First-principles data

| compound | space group | system | theory | result |
|---|---|---|---|---|
| alpha-magnesium sesquicarbide | - | Re_Mg, sublattice concentration 1/16 | DD-RSH-CAM | computed max. energy gap near EF 1.280 eV; computed HOMO-LUMO gap 1.280 eV; total magnetic moment per cell 1 μ_B; maximum local spin moment 0.445 μ_B |
| ordered Al2Ge0.5Si0.5O5 | Amm2 | - | DFT-HSE06 | computed max. energy gap near EF 6.404 eV; computed HOMO-LUMO gap 6.404 eV |
| MgSnZn2O4 | Cm | Au_Zn (site 2 of 2), sublattice concentration 1/8 | DFT-HSE06 | computed max. energy gap near EF 0.558 eV; computed HOMO-LUMO gap 0.000 eV |
| B6P5Sb | Cm | neutral Cu_i, calculated in a cell of 48 atoms | GFN1-xTB (tight binding) | computed max. energy gap near EF 1.314 eV; computed HOMO-LUMO gap 0.000 eV |